Computed values

formula  space group  case  functional  remark  result  measured
In3 Mg1  I4/mmm, no. 139  (100) facet, 4.6 Å slab  PBE+D3(BJ)  doubtful: it includes the strain energy of another functional's geometry  specific surface energy 0.75 J m-2  -
Ge3C  P3m1  (11-20) surface, 7.1 Å film  LDA  -  specific surface energy 0.57 J m-2  -
WZ AlAs  -  (11-20) facet, 8.1 Å slab  PBE  -  EA 3.76 eV  AlAs (F-43m): electron affinity 3.5 eV (approximate value)
PtPdGeSi  Pmn21  -  PBE  -  calculated bandgap energy 0.00 eV  -
ordered Mg0.5Zn0.5S0.5Se0.5  R3m, no. 160  (11-20) facet, 8.1 Å slab  WC  -  EA 3.64 eV  -
SnSiGe2  R3m  (11-20) surface, 8.4 Å film, hydrogen-capped  LDA  -  EA 3.86 eV  -
ordered Cs0.5Rb0.5  P21/m, no. 11  (010) facet, 8.4 Å slab  PBE  -  WF 0.67 eV  -
Mg1 O1  -  arsenic atom occupying an oxygen lattice site, 1 of 27 replaced  PBE  -  lattice parameter a 4.315 Å; avg. dopant–NN distance (6 neighbors) 2.372 Å; relative change in volume per atom 4.918 %  -
Bi2Pd  I4/mmm  As substituting for Bi, under -1.2% of biaxial strain in the (001) plane, 1 in 18  PBE+D3(BJ)  -  lattice parameter a 3.334 Å; c lattice constant 12.75 Å; avg. dopant–NN distance (13 neighbors) 3.293 Å; relative change in volume per atom -0.941 %  -
WMo2  Fmmm  -  PBEsol  -  enthalpy of formation 0.00 eV/atom  -
Al1 As1 Au1 Br1  Cc, no. 9  (010) facet, 9.1 Å slab  PBEsol  -  specific surface energy 0.32 J m-2  -
Ge3 S1 Se1 Te1  P3m1, no. 156  neutral germanium antisite on the sulfur site, vs. pure elements, 24 atoms/cell  LAK  doubtful: it includes the strain energy of another functional's geometry  formation enthalpy 1.36 eV  -